Calculated properties

* orthorhombic (Pca2_1) ZrO2(111) ferroelectric capacitor with Ru(0001) electrodes at zero bias, 6 cation planes thick, hcp Ru strained to fit the film, abrupt single-domain model, polarization counted from cubic fluorite, with 1/2 O added for each outermost cation at its top interface, polarized toward the top interface, at the interface that the polarization points away from: r2SCAN+rVV10 (remark: not checked against measurements) distance from the film's outermost cations to the electrode's first plane 2.90 Å, buckling of the electrode's first plane 0.16 Å, Bader charge of the nearer half of the electrode 1.50 e/nm², mean Bader charge of the film's outermost O -1.24 e, greatest height of the film's O beyond its outermost cations 1.00 Å
* shorted FeCAP made of (001)-oriented Pca21 ZrO2 and (0001)-oriented, zirconium-terminated ZrB2 electrodes, 8 cation planes thick, AlB2-type ZrB2 strained to fit the film, abrupt single-domain model, polarization counted from cubic fluorite, at the interface that the polarization points toward: r2SCAN+rVV10 (remark: not checked against measurements; the film became distorted at an interface; the film reconstructed here) distance from the film's outermost cations to the electrode's first plane 2.89 Å, buckling of the electrode's first plane 0.13 Å, Bader charge of the nearer half of the electrode 5.48 e/nm², mean Bader charge of the film's outermost O -1.41 e, greatest height of the film's O beyond its outermost cations 1.58 Å
* shorted FeCAP made of (001)-oriented Pca21 Hf0.5Zr0.5O2 and (100)-oriented, oxygen-terminated RuO2 electrodes, 8 cation planes thick, ordered alloy, rutile RuO2 strained to fit the film, abrupt single-domain model, polarization counted from cubic fluorite, with 1/2 O added and 1/2 H added for each outermost cation at its top interface, polarized away from the top interface, at the interface that the polarization points away from: r2SCAN+rVV10 (remark: not checked against measurements; the film became distorted at an interface; the film reconstructed here) distance from the film's outermost cations to the electrode's first plane 2.11 Å, buckling of the electrode's first plane 0.94 Å, Bader charge of the nearer half of the electrode 0.22 e/nm², mean Bader charge of the film's outermost H 0.64 e, mean Bader charge of the film's outermost O -1.05 e, greatest height of the film's H beyond its outermost cations 1.94 Å
* a shorted capacitor of wurtzite Al0.67Sc0.33N (0001) between Pt(111) electrodes, 8 cation planes thick, ordered alloy with zigzag chains of the rarer cation, fcc Pt strained to fit the film, abrupt single-domain model, with Nb in place of the metal of the electrode's first plane at its top interface, polarized away from the top interface, at the interface that the polarization points toward: r2SCAN+rVV10 (remark: not checked against measurements; an electrode reconstructed) distance from the film's outermost cations to the electrode's first plane 2.40 Å, buckling of the electrode's first plane 0.10 Å, Bader charge of the nearer half of the electrode -5.87 e/nm², mean Bader charge of the film's outermost N -2.18 e, greatest height of the film's N beyond its outermost cations -0.50 Å